When CaWF₅ [No. 15] is calculated with hybrid DFT (HSE06), the calculated band gap Eg is 3.26 eV.
We ran DFT (r2SCAN) on CuSnAs₂ [No. 122] and found that its Cu 3d PDOS at EF (states/eV/Cu atom) is 0.45, its Sn 5s PDOS at EF (states/eV/Sn atom) is 0.025, its Sn 5p PDOS at EF (states/eV/Sn atom) is 0.18, its As 4s PDOS at EF (states/eV/As atom) is 0.025 and its As 4p PDOS at EF (states/eV/As atom) is 0.75.
When YPt7Ge2 [I4/mmm] is calculated with DFT (r2SCAN), the Y 4d PDOS at EF (states/eV/Y atom) is 0.16, the Pt 5d PDOS at EF (states/eV/Pt atom) is 0.21, the Ge 4s PDOS at EF (states/eV/Ge atom) is 0.049 and the Ge 4p PDOS at EF (states/eV/Ge atom) is 0.22.
We ran DFT (r2SCAN) on Cs₃Sr(BO₃)₂ [No. 164] and found that its degree of transport spin polarisation is -100 %.